crystal & case & method & remark & result \\
\hline
hydrogenated a-SiCN containing 21 atom % H (Si$_{46}$N$_{32}$C$_{26}$H$_{28}$ supercell) & one HF molecule & r2SCAN+rVV10 & not checked against measurements; the glass is a bond-switching model; for the intact gas, which may also react with the glass; may be too low, as a cell with no path isn't counted; in some cells the gas reacts beyond the saddle, or one of the path's saddles is unconfirmed, so the barrier may be too low & median permeation activation energy E$_{P}$ (3 cells, maximum along the most favorable pathway through the glass, measured from the free gas) 0.33 eV; permeation barrier including zero-point energy, from the gas phase to the top of the easiest path through the glass (median over 3 cells) 0.39 eV; migration barrier from the lowest-energy site to the highest saddle point on the most favorable path through the glass, median across 3 simulation cells 1.11 eV; activation energy for diffusion with ZPE correction (peak of the most favourable route through the glass, measured from the lowest-energy site, median across 3 cells) 1.10 eV \\
pseudomorphic Rh monolayer on Ru(0001) & - & r2SCAN+rVV10 & the added element's arrangement is assumed & d-band center of surface-layer Rh relative to the Fermi level -1.98 eV \\
the aqueous equilibrium [NbO(O2)(OH)(H2O)3] ⇌ [NbO(O2)(OH)2(H2O)2]⁻ + H⁺ & ligand, in any protonation state: peroxide & r2SCAN-D4/SMD//B3LYP-D4 with 12 explicit outer waters & the same calculation in ωB97M-V/SMD missed its lab check; the method's mean absolute error on like measurements is 2.6 log units & ionisation constant pKa at 25 °C 4.6 \\
amorphous oxide with a metal composition of In:Ga:Zn = 1:3:2 & O atom (bonded to 1 Ga and 3 Zn; 3.46 Å from the defect) at interstitial H (charge -1; as a hydroxyl; nearest metals Zn at 2.3 Å, Ga at 2.4 Å, Ga at 2.4 Å, In at 2.8 Å and In at 3.2 Å) & LAK on r2SCAN geometries & such values missed their lab check; a learned potential made the glass; metals trap two of the electrons, and in HSE06 such forms are almost never as stable as charge +1; includes a lasting rearrangement of the glass & C_Q(¹⁷O) -2.54 MHz \\
Rh self-diffusion along the coincidence interface of Rh(111) with Ti-terminated TiN(111) & 16:13 heterointerface supercell, azimuthal angle 13.9°, misfit strain of -0.4% and -0.4% accommodated in TiN & r²SCAN & this method missed its lab check; an idealized interface & VFE of Rh 1.39 eV; energy of formation of a Rh self-interstitial 4.72 eV \\
clean CoSi$_{2}$(111) surface with Si–Co–Si trilayer termination & N atom (bonded to 2 C and Zr, and to Si of the surface; one of 3 alike) of intact adsorbed ZrCp(NMe2)3, adsorbed at a surface density of 0.91 × 10¹⁴ per cm² & r2SCAN+rVV10 & - & d(N–C) 1.48 angstrom; d(N–Zr) 2.38 angstrom; adsorbate–substrate bond distance d(N–Si) 1.88 angstrom; height h above the top non-H atom of the adsorbate-free slab 2.0 angstrom \\
SiH3SiH2 adsorbed on Si-terminated TiSi(210) (axes b < c < a) & - & rev-vdW-DF2 & - & net adsorbate charge (Bader partitioning of the electron density) -0.74 e; work-function difference between the surface with and without the adsorbate, one adsorbate per 0.97 nm² 0.10 eV; ω$_{max}$ of the adsorbate (harmonic) 2111 cm-1 \\
gas-phase reaction Fe(C2H4)(CO)4 → Fe(C2H4)(CO)3 + CO & - & r2SCAN-D4//PBE0-D3(BJ) & this method missed its lab check; a ground state's spin is unsure & bond dissociation energy at 298 K (as an enthalpy) 171.9 kJ mol⁻¹ \\
O-deficient, Al-doped monoclinic HfO$_{2}$ (P21/c), 6.25% of cation sites holding Al and 1.56% of O sites empty for charge neutrality & in-plane cell vectors of the polar phase's (001) plane scaled by +3% biaxial strain, own orientation of lowest energy, one special quasi-random Hf$_{30}$Al$_{2}$O$_{63}$ cell & r2SCAN+rVV10 & - & mass density 9.629 g/cc; effective polar phonon frequency 336 cm-1 \\
MoO$_{2}$Br$_{2}$* + Si* -> MoO$_{2}$Br* + SiBr* on Mo (110) & - & RPBE//rev-vdW-DF2 & this method puts whole depositions too far uphill & ΔE$_{rxn}$ (species adsorbed separately) 0.35 eV \\
low-cristobalite SiO$_{2}$ (101) facet terminated by single silanols at 4.9/nm² & Si atom (in C4H12NSi; bonded to 2 H and N, and to O of the surface) of the adsorbed product of the step O-H* + SiH2(NEt2)2 → O-SiH2(NEt2)* + HNEt2, adsorbed at a surface density of 0.61 × 10¹⁴ per cm² & PBEsol ΔSCF on r2SCAN+rVV10 geometries & its lab check passed, but had no case like this; the product may have lower forms & Si 2p3/2 binding energy (referenced to the vacuum level of the adsorbate-free surface, calibrated to one measured line) 107.31 eV; silicon 2p3/2 core-electron binding energy shift (ΔCEBE) from the same level in the substrate -1.09 eV \\
interstitial H in amorphous Ga-Zn oxide (Ga:Zn = 1:2) & Fermi level at the conduction band minimum, against ½H2 & HSE06 (relaxed in HSE06) & a learned potential made the glass; the activation energy is too high, to judge by measurements & sample-to-sample σ of the lowest-site formation energy plus long-range migration barrier, q = +1 0.13 eV \\
gas-phase reaction TiF2(OH)2 → TiF2(OH) + OH & - & PBE0-D3(BJ) & not checked against measurements & bond dissociation energy at 298 K (as an enthalpy) 431.0 kJ mol⁻¹; ΔS$_{rxn}$ at 298 K and 1 bar 149 J/(mol K) \\
hydroxylated monoclinic ZrO$_{2}$(-111) surface (4.5 bridging OH/nm²) & surface Zr atom (bonded to 6 O, and to F of the adsorbate; 1.7 Å below the adsorbate-free surface's top heavy atom) beside reacted HF (split into F (on Zr) and H (on O)), adsorbed at a surface density of 0.75 × 10¹⁴ per cm² & HSE06 ΔSCF on r2SCAN+rVV10 geometries & its lab check passed, but had no case like this; its calibration, in a metal, may not carry over; other products may be lower; less sure for a transition metal in a compound & Zr 3d5/2 binding energy (referenced to the vacuum level of the adsorbate-free surface, calibrated to one measured line) 186.30 eV \\
borosilicate glass with four B to 15 Si (modelled as Si30B8O72) & reaction B-O + HF → B-F + H-O of one molecule with one B-O bond, mean over 3 typical bonds & r2SCAN on r2SCAN+rVV10 geometries & the same calculation in r2SCAN+rVV10 missed its lab check on reaction energies; the glass is a bond-switching model; at some sites the attacked bond doesn't fully break & E(product) − E(empty glass) − E(free molecule) -0.18 eV \\
amorphous Ga-Zn-O with Ga:Zn = 2:1 & O atom (bonded to 2 Ga and 1 Zn; 3.10 Å from the defect) at interstitial H (charge +1; as a hydroxyl; nearest metals Ga at 2.4 Å, Zn at 2.5 Å, Ga at 2.7 Å, Ga at 2.8 Å and Zn at 2.8 Å) & r²SCAN & such values missed their lab check; a learned potential made the glass & C_Q(¹⁷O) 5.39 MHz; asymmetry parameter of the nuclear quadrupole interaction 0.68 \\
Si-O bond breaking (Ga silicate cluster: Si(OH)$_{3}$-OGa(OH)$_{2}$(H$_{2}$O), etchant: HF + H$_{3}$O⁺, solvent: water) & associative reaction path, 1 M etchant as a preformed complex, 3 added explicit waters & PBE0-D3(BJ)/SMD//B3LYP-D4 & this method missed its lab check; includes the metal's uptake of water; the metal may hold too few waters; forms with a further bridge, which can be much lower, were left out & relative Gibbs energy of intermediate 3 (adduct, 25 °C, separated reactants = 0) 2.1 kJ mol⁻¹; Gibbs free energy of the fourth intermediate (adduct) relative to the separated reactants at 25 °C -13.2 kJ mol⁻¹; Gibbs free energy of the fifth transition state (Si–O bond cleavage) relative to the separated reactants at 25 °C 3.9 kJ mol⁻¹; Gibbs free energy change from the separated reactants to the product complex at 25 °C -33.0 kJ mol⁻¹ \\
La on Hf's site in a stack of amorphous HfO2 between Pt(111) electrodes & 2.6 Å from the electrode's outer plane at interface 1, at a site bonded to 6 O, 9.9×10¹³ per cm² & GGA-PBEsol & one site in one model; includes another atom's leaving its site; includes a wider rearrangement of the stack; another form of the defect shifts it differently; only its sign was checked against measurements & electron Schottky barrier shift (positive if the effective work function rises) -0.02 eV \\
O atom elimination from MoO$_{2}$Br upon gas-phase electron capture to leave the MoOBr⁻ anion & - & r2SCAN-D4//ωB97X-D3(BJ) & not checked against measurements; a ground state's spin is unsure & minimum energy thermochemically required for the reaction at 0 K 5.17 eV \\
isolated neutral H–Ga atom pair & lowest-energy state found, separate α and β spatial orbitals & scalar-relativistic r2SCAN & - & expectation value of S² at a separation of 0.05 Å 2.01; expectation value of S² at a separation of 0.07 Å 2.01; expectation value of S² at a separation of 0.1 Å 2.00; expectation value of S² at a separation of 0.125 Å 2.00; expectation value of S² at a separation of 0.15 Å 2.00; expectation value of S² at a separation of 0.2 Å 2.00 \\
O-site vacancy at the (010)-plane 180° domain wall in Pca2₁ orthorhombic HfO$_{2}$ & tetragonal mode preserved across the wall, polar layers in registry, charge state +1, defect at (0.25, 0.75, 0.25) in the nonpolar parent cell, 3-fold coordinated O site, one defect per 53 Å² of wall & PBEsol on r2SCAN+rVV10 geometries & not checked against measurements; a lower form on the path isn't counted; uncorrected for its images' field, which can attract the wall & energy of attraction between the defect and the domain wall (negative if they repel) 0.065 eV \\
isolated neutral Mg–Ga atom pair & lowest electronic state found, relative to the separated-atom limit & scalar-relativistic MP2 & not checked against measurements & pair interaction energy at an interatomic distance of 1.8 Å 3.721 eV; pair interaction energy at an interatomic distance of 2 Å 1.739 eV; pair interaction energy at an interatomic distance of 2.2 Å 0.583 eV; pair interaction energy at an interatomic distance of 2.4 Å 0.019 eV; pair interaction energy at an interatomic distance of 2.6 Å -0.210 eV \\
gaseous Rh(allyl)2⁺ & singlet, cation of: bis(allyl)rhodium & ωB97X-D3(BJ) & - & net Hirshfeld charge on the Rh atom 0.48 e; Hirshfeld charge on each allyl ligand 0.26 e \\
amorphous oxide with a metal composition of In:Ga:Zn = 2:2:1 & O atom (bonded to 1 In, 1 Ga and 2 Zn at 1.87 to 2.22 Å), pristine structure from quench run 7 & r²SCAN & such values missed their lab check; a learned potential made the glass & C_Q(¹⁷O) 4.71 MHz; asymmetry parameter of the nuclear quadrupole interaction 0.66 \\